First-principles data

r2SCAN predicts that EuPd2P2 (#139) has a band centre from the Fermi level (filled shells, P 3p) of -4.59 eV.